Calculated properties

a (110)-oriented HfNbN2 surface (Pbcm) (film 8.0 angstroms in thickness) was studied in r2SCAN, where its mean distance to the nearest neighbour equals 2.139 Å, its distance between the film's outermost nuclei equals 7.273 Å and its shortest distance between two atoms equals 2.000 Å. Within r2SCAN, a (11-20)-oriented InBP2 surface (P3m1) (film 9.0 angstroms in thickness) is found to have a mean distance to the nearest neighbour of 2.156 Å, a distance between the film's outermost nuclei of 8.910 Å and a shortest distance between two atoms of 1.849 Å. Within r2SCAN+D3(BJ), a nanosheet of ZrSnSe4 (Cmc2_1) (number of layers: 3) is found to have a mean distance to the nearest neighbour of 2.557 Å, a height between the outermost atoms of 22.53 Å and a mean spacing of the layers of 7.713 Å. a (010)-oriented Al3BNP3 surface (Cm) (film 3.5 angstroms in thickness) was studied in HSE06, where its mean distance to the nearest neighbour equals 1.877 Å, its distance between the film's outermost nuclei equals 2.895 Å and its shortest distance between two atoms equals 1.441 Å. a (10-10)-oriented SrIrRh2Ga4 surface (R-3m) (film 4.8 angstroms in thickness) was studied in r2SCAN, where its mean distance to the nearest neighbour equals 2.548 Å, its distance between the film's outermost nuclei equals 5.312 Å and its shortest distance between two atoms equals 2.415 Å. Within r2SCAN, a (100)-oriented CaCoNiGe2 surface (I-4m2) (film 5.9 angstroms in thickness) (remark: doubtful) is found to have a mean distance to the nearest neighbour of 2.429 Å, a distance between the film's outermost nuclei of 4.287 Å and a shortest distance between two atoms of 2.242 Å. The (100) surface of AgZnVO4 (I-4) (5.1 Å film) was studied in HSE06, where its mean distance to the nearest neighbour equals 1.790 Å, its distance between the film's outermost nuclei equals 4.838 Å and its shortest distance between two atoms equals 1.629 Å. Within HSE06, a (010)-oriented MgBe2S3 surface (Cc) (film 16.4 angstroms in thickness) is found to have a mean distance to the nearest neighbour of 2.131 Å, a distance between the film's outermost nuclei of 14.75 Å and a shortest distance between two atoms of 1.998 Å. Within HSE06+D3, a nanosheet of MgTe (R-3m) (number of layers: 4) is found to have a mean distance to the nearest neighbour of 2.776 Å, a height between the outermost atoms of 25.05 Å and a mean spacing of the layers of 7.124 Å. Within HSE06, the (110) surface of PdTl2F6 (Fm-3m) (6.0 Å film) is found to have a mean distance to the nearest neighbour of 2.115 Å, a distance between the film's outermost nuclei of 5.244 Å and a shortest distance between two atoms of 1.899 Å. Within r2SCAN, a (10-10)-oriented TiRuP surface (P-62m) (film 5.4 angstroms in thickness) is found to have a mean distance to the nearest neighbour of 2.420 Å, a distance between the film's outermost nuclei of 3.972 Å and a shortest distance between two atoms of 2.345 Å. The (110) surface of VW2Cr3 (P4/mmm) (4.2 Å film) was studied in r2SCAN, where its mean distance to the nearest neighbour equals 2.381 Å, its distance between the film's outermost nuclei equals 2.022 Å and its shortest distance between two atoms equals 2.334 Å. A (110) slab of Mg4ZnGa (roughly 12 Å in thickness, outermost Ga sites occupied by In) was studied in PBEsol, where its mean distance to the nearest neighbour equals 2.855 Å, its height between the outermost atoms equals 9.750 Å and its distance from a replaced site to the nearest atom of the rest of the film equals 2.997 Å. Within PBEsol, a (10-10)-oriented Mg2Er Laves phase surface (film 5.3 angstroms in thickness) is found to have a mean distance to the nearest neighbour of 3.114 Å, a distance between the film's outermost nuclei of 3.794 Å and a shortest distance between two atoms of 2.929 Å. Within r2SCAN, the (100) surface of Ni2ZrGe2 (I4/mmm) (7.6 Å film) is found to have a mean distance to the nearest neighbour of 2.396 Å, a distance between the film's outermost nuclei of 6.330 Å and a shortest distance between two atoms of 2.277 Å. Within PBEsol, the (110) surface of SnSTe (Imma) (11.1 Å film) is found to have a mean distance to the nearest neighbour of 2.637 Å, a distance between the film's outermost nuclei of 9.217 Å and a shortest distance between two atoms of 2.496 Å.